DFT results

[RPBE at r²SCAN's lattice] silicon, C_Si-Sn_Si complex, charge 0, C3v symmetry, local vibrational mode: the 2nd highest of 2: harmonic vibrational frequency (64-site supercell, single k-point) = 550 1/cm